According to r²SCAN+rVV10, MnPS3 [#12] has a formation energy of -0.7 eV/atom.

At the r²SCAN+U level, MnOF [P41212] shows a formation energy of -2.4 eV/atom.

According to GGA-PBE, MnFeGe3 [P3m1] has a formation energy of 0.0 eV/atom.

At the r²SCAN+rVV10 level, NbSiCl8 [#12] shows a formation energy of -1.5 eV/atom.